First-principles data

| Compound | Space group | Method | Optimally tuned short-range exact-exchange fraction [%] | WF spread Ω for the orbital used to tune the hybrid [Å²] |
|---|---|---|---|---|
| YScH2O2 | #122 | an optimally tuned hybrid (PBE-based) | 38.9 | 1.51 |